Simulation summary

[r2SCAN] Sc2CoPt in P4/mmm: V_zz(Sc) = 0.91 ×10²¹ V/m², EFG asymmetry (Sc) = 0.10, magnitude of the Sc quadrupole coupling constant = 4.82 MHz, Sc NQR frequency ν_NQR (highest line) = 1.03 MHz, V_zz(Co) = -1.56 ×10²¹ V/m², EFG asymmetry (Co) = 0.00
[r²SCAN+rVV10] BaCaMnTe3 in Cmcm, orthorhombic: computed a_V (lowest direct gap) = 1.85 eV, logarithmic volume derivative of the magnetic moment = 0.07, bulk modulus of elasticity = 30.5 GPa
[r2SCAN] CaPdN in P42/mmc: shortest Pd–N bond length = 1.91 Å, shortest Ca–N bond length = 2.57 Å
[r2SCAN] Sr3In2N4 in C2/c, monoclinic: energy separation between the two highest valence bands = 0.13 eV
[r²SCAN+rVV10 shifted to the HSE06 gap] BiCuP2Se6 in R-3, rhombohedral: static refractive index n(0) = 3.04, high-frequency dielectric constant ε_∞ = 9.26, index of refraction at 589 nm = 3.56, birefringence in the long-wavelength limit = 0.479, birefringence value (Δn) at λ = 589 nm = 0.697, direct absorption onset at α = 1 μm⁻¹ = 2.23 eV
[r2SCAN] Ca3Ni6Pd2Pt in R-3m: magnetic moment = 0.24 μB/atom
[r²SCAN+rVV10] AgAuI6 in P-1: formation enthalpy = -0.07 eV/atom
[r2SCAN] Tb2Co2Al in Immm, orthorhombic: mean Co spin moment together with the spin it induces in its surroundings = 0.76 μ_B
[r2SCAN] Nb2V3Si4 in P21/c: V/N = 13.9 Å³/atom
[r2SCAN] RbGa7 in R-3m, rhombohedral: orbital-resolved DOS at E_F for Ga 4s (eV⁻¹ per Ga atom) = 0.092, orbital-resolved DOS at E_F for Ga 4p (eV⁻¹ per Ga atom) = 0.12
[r2SCAN] Y4AuS3 in Cmmm: average QTAIM charge of Y = 1.77 e, average QTAIM charge of Au = -2.12 e, average QTAIM charge of S = -1.65 e
[r2SCAN] Ba3Cu3Si2 in R-3m, rhombohedral: worst-axis resistivity scaling figure of merit ρ_0 × λ = 28.7 ×10⁻¹⁶ Ω m²
[r2SCAN] Eu(OH)3 in P63/m: hole effective mass m_h* in the (001) plane = 6.3 m₀, c-axis hole effective mass = 2.5 m₀
[r²SCAN+rVV10] SrPdSb in P-6m2, hexagonal: color coordinate L* = 69, CIELAB a* = 2, CIE b* = -12, C*_ab = 12
[r2SCAN] Nd5Ir2 in C2/c, monoclinic: compression modulus = 58 GPa
[r²SCAN+rVV10] La2GeSe in P4/mmm: shear modulus G = 38.1 GPa, Young's modulus (Y) = 96.0 GPa, transverse contraction ratio = 0.26, D_calc = 6.09 g/cm³, bulk modulus of elasticity = 66.6 GPa, universal anisotropy factor A_U = 1.4